Simulation summary

r²SCANh predicts that MgCdZn2S4 in Pc has a calculated energy band gap of 3.35 eV. r2SCAN meta-GGA gives ReAl12 in Im-3 a modulus of elasticity in shear of 86 GPa and a Young's modulus (Y) of 202 GPa. r²SCAN+U, with HSE06's ε∞ predicts that CaFeLaMoO6 in Pc has a frequency of the highest optical mode at the Γ point (LO–TO splitting included) of 710 cm^-1 and a greatest of the three principal refractive indices of 2.67. r2SCAN meta-GGA gives CuNiSc in Pnma an RMS Fermi velocity v_F,rms of 3.94 10⁵ m/s, a plasma energy along the a direction of 3.91 eV, a plasma frequency ω_p along b of 4.76 eV and an ω_p (E ∥ c) of 3.11 eV.